crystal; system; functional; remark; result
rutile TiO₂ with 1 Be substituting for Ti and 1 Be interstitial per 16 formula units; lowest arrangement found, stress-free, space group C2/m, the ideal rutile cell's axes a ≤ b, single domain at 0 K and fixed strain; DFT (PBEsol); "the same calculation in r2SCAN+rVV10 missed its lab check; the rutile cell is partly reconstructed; the rutile cell can't hold a distortion that may lower it; undoped rutile TiO2 comes out much too soft"; "Tr(ε_static)/3 212; a-axis static dielectric constant 88.5; static dielectric constant along b 181; c-axis static dielectric constant 366"
gas-phase reaction BMe2(NHtBu) → BMe2(NH2) + Me2C=CH2; -; ωB97M-V//PBE0-D3(BJ); not checked against measurements; "ΔH‡_298K for a single step 334.1 kJ mol⁻¹; Gibbs free energy of activation at 298 K and 1 bar (one step) 330 kJ mol⁻¹; Gibbs free energy of activation at 500 K and 1 bar (one step) 328 kJ mol⁻¹; Gibbs free energy of activation at 700 K and 1 bar (one step) 326 kJ mol⁻¹"
free-standing (011) slab of polar orthorhombic (Pca21) HfO₂ with 6 cation layers; polar axis: c, supercell: 1×2, negative-to-positive face transfer: 1 O²⁻ per 74 Å²; PBEsol on r²SCAN+rVV10 geometries; not checked against measurements; "surface formation energy (mean of both faces) 1.61 J m⁻²; energy measured from that of the bulk P21/c monoclinic structure 680.3 meV per cation; relative energy of the parent bulk polymorph, referenced to bulk monoclinic P21/c 60.0 meV per cation; E(film with charges on its faces) − E(bare film), per charge pair -2.168 eV; vacuum level difference between the polar faces (positive minus negative) -0.60 eV"
H₂S on Ir(111) with one fcc-hollow O per four surface Ir atoms in a (2×2) arrangement; molecularly adsorbed at 0.98 per nm²; RPBE; -; shortest interfacial S-Ir bond, adsorbate S to substrate Ir 2.37 angstrom
[WO₃(H₃SiO₄)]⁻(aq); "tetrahedral, singlet, ligand bound by 1 O, protonated at O ×3; ligand, in any protonation state: silicate"; ωB97M-V/SMD//B3LYP-D4 with no outer waters; -; "ligand O–W Wiberg bond order 0.73; WBI for the terminal W–oxo bond 1.48"
gas-phase dissociative ionization e⁻ + Rh(hfac)(CO) → Rh(CO)⁺ + hfac + 2 e⁻; hfac: hexafluoroacetylacetonato; B2GP-PLYP-D3(BJ)//ωB97X-D3(BJ); not checked against measurements; thermodynamic threshold energy at 0 K 11.75 eV
Si(nPr)Cl3 adsorbed on amorphous SiO2 with 4.1 F per nm²; molecularly adsorbed at 0.69 per nm²; r²SCAN+rVV10; "one small patch, and a learned potential made the glass; the surface is metastable, as it has a lower form"; "surface deformation energy 0.02 eV; adsorbate contribution to the deformation energy 0.02 eV; interaction energy (E_int) of the distorted fragments, adsorbate and surface -0.66 eV; non-local van der Waals contribution to the adsorption energy -0.49 eV"
the gas-phase ion-pair formation e⁻ + NCl2Br → NClBr⁺ + Cl⁻ + e⁻; -; CCSD(T)//ωB97X-D3(BJ); not checked against measurements; thermodynamic threshold energy at 0 K 7.75 eV
gas-phase negative ion formation via e⁻ + CH₃CHF → CH₃CH + F⁻; parent molecule: 1-fluoroethyl radical; r²SCAN-D4//ωB97X-D3(BJ); "not checked against measurements; a ground state's spin is unsure"; thermodynamic threshold energy at 0 K 1.84 eV
clean (110) facet of W; H2 adsorbed, 1.13 nm² of surface per supercell; r²SCAN+rVV10; the adsorbed molecule has a nearly broken bond; "Δμz of the cell on adsorption, with z along the outward normal and positive meaning positive end outward 0.10 e Å; ΔΦ_ads -0.17 eV; zero-point energy (ZPE) contribution to the adsorption energy 0.08 eV; entropy change on adsorption (harmonic approximation, 250 °C, 1 bar) -110 J/(mol K)"
in-layer S_int in 2H-WS₂ (free-standing monolayer, εxx = εyy = +2%); -; HSE06 hybrid DFT; "the same atoms are lower as another defect; an unsure charge correction; such values missed their lab check"; "(0/2−) transition level above the valence band 2.29 eV; (0/2−) transition level below the conduction band -0.41 eV; defect level ε(0/-2) with respect to the vacuum level -3.74 eV"
intermediate in the aqueous oxidation of the Si-As bond of Si(OH)3-AsH2 (a cluster model of arsenic-doped silicon) by HO2⁻; "3 further explicit waters, etchant at 1 mol/L, multistep oxidation; at this point: adduct"; ωB97M-V/SMD//B3LYP-D4; -; "Wiberg bond order between the central Si and the leaving As 0.80; intrinsic atomic orbital partial charge on the central silicon atom 1.59 e; q_IAO(leaving As) -0.19 e"